Simulation summary

1. aqueous conversion of [TiO(H3PO4)(H2O)4]²⁺ (distorted octahedral, singlet, ligand bound by 1 phosphoryl O, protonated at phosphoryl O ×3) to [TiO(H3PO4)(H2O)5]²⁺ (pentagonal bipyramidal, singlet, ligand bound by 1 phosphoryl O, protonated at phosphoryl O ×3), balanced by liquid water; ligand, in any protonation state: phosphate: PBE0-D3(BJ)/SMD//B3LYP-D4 with no outer waters (remark: not checked against measurements) standard Gibbs energy change at 25 °C 30.1 kJ/mol